Calculations on cubic cadmium monosulfide (F-43m) (-3.6% equibiaxial strain in (001), other strain components zero) with DFT-PBE yield a mean electron effective mass of 0.13 electron masses. Experiment gives unstrained CdS (phase not stated) an electron mass of 0.21 m_e (averaged effective mass). With DFT (LDA), we obtain for zinc blende cadmium(II) telluride (F-43m) (+1% (001) biaxial strain) a mean electron effective mass of 0.05 electron masses. Measurements on unstrained CdTe (F-43m) find an electron mass of 0.1 m_e (298 K).